First-principles data

compound & system & functional & remark & result \\
\hline
regular O atom near the interface of amorphous Al2O3 on β-Ga2O3(-201) & 3.4 Å into the amorphous Al2O3 from interface 2, total charge +1, reaction: O-H → H on another O, sought towards the channel's middle & HISS & one path at one site in one model; not checked against measurements & energy barrier from the initial state to the transition state 0.69 eV \\
H$_3$PO$_4$-mediated Ga–O bond scission in the Ga$_2$O$_3$ model cluster Ga(OH)F(H$_2$O)-OGa(OH)$_2$(H$_2$O) in water & pathway with the entering group first bound to the metal, at 1 M etchant with 3 more explicit waters & ωB97M-V/SMD//B3LYP-D4 & this method missed its lab check; the metal has fewer neighbors than in many solids, so may react far more easily than its film; the metal may hold too few waters; ωB97M-V's barriers on metals are below measured ones; forms with a further bridge, which can be much lower, were left out & gas-phase electronic component of the free-energy barrier at 25 °C 90.6 kJ/mol; solvation contribution to the Gibbs free energy of activation (implicit solvent, 25 °C) -34.7 kJ/mol; ΔZPE‡ at 25 °C -6.6 kJ/mol; finite-temperature enthalpy correction to the Gibbs free energy barrier (without ZPVE) at 25 °C -2.0 kJ/mol; entropic contribution (−TΔS‡) to the Gibbs free energy of activation at 25 °C 3.4 kJ/mol \\